First-principles data

Q: What does HSE give for CaPt2GaSi (P4/nmm)?
A: The calculated band gap is 0.00 eV.

Q: What does EV93 give for GeSb4S7 (P-3m1)?
A: The calculated band gap is 0.67 eV.